First-principles data

HSE06 predicts that an aluminum vacancy defect complexed with an interstitial hydrogen atom in α-Al2O3 (charge 0, spin 1, about C1 symmetry, nucleus: O with 3 Al at 1.80 to 1.88 Å, 2.8 Å from the atom with the most spin) (remark: the ground state is unsure) has an oxygen-17 hyperfine interaction tensor eigenvalue closest to zero of -1.52 MHz, an oxygen-17 hyperfine interaction tensor eigenvalue with the middle absolute value of -3.22 MHz, a ¹⁷O A-tensor eigenvalue of largest magnitude of -13.5 MHz and a core spin-polarisation contribution to A_iso(¹⁷O) of 3.58 MHz.
HSE06 predicts that a substitutional cobalt impurity at the hafnium site in monoclinic HfO2 (charge +1, spin 1, about C1 symmetry, nucleus: O with 1 Co at 1.97 Å and 2 Hf at 2.36 to 2.37 Å, 1.97 Å from the atom with the most spin) (remark: a lower, rearranged state exists; the ground state is unsure) has an oxygen-17 hyperfine interaction tensor eigenvalue closest to zero of 36.1 MHz, an oxygen-17 hyperfine interaction tensor eigenvalue with the middle absolute value of 37.3 MHz, a ¹⁷O A-tensor eigenvalue of largest magnitude of -160 MHz and a core spin-polarisation contribution to A_iso(¹⁷O) of 55.7 MHz.
HSE06 predicts that a substitutional arsenic impurity at the zirconium site in monoclinic ZrO2 (P21/c) (charge -2, spin 1/2, about C1 symmetry, nucleus: O with 3 Zr at 2.05 to 2.16 Å, 2.91 Å from the atom with the most spin) (remark: this charge is never the stable one) has an oxygen-17 hyperfine interaction tensor eigenvalue closest to zero of -10.3 MHz, an oxygen-17 hyperfine interaction tensor eigenvalue with the middle absolute value of -10.4 MHz, a ¹⁷O A-tensor eigenvalue of largest magnitude of -13.8 MHz and a core spin-polarisation contribution to A_iso(¹⁷O) of 0.58 MHz.
HSE06 predicts that interstitial Cu in alpha-quartz SiO2 (P3221) (charge 0, spin 1/2, about C2 symmetry, nucleus: O with 2 Si at 1.61 to 1.62 Å, 3.01 Å from the atom with the most spin, mean of 2 alike) (remark: this charge is never the stable one) has an oxygen-17 hyperfine interaction tensor eigenvalue closest to zero of -5.75 MHz, an oxygen-17 hyperfine interaction tensor eigenvalue with the middle absolute value of -5.86 MHz, a ¹⁷O A-tensor eigenvalue of largest magnitude of -7.16 MHz and a core spin-polarisation contribution to A_iso(¹⁷O) of 0.08 MHz.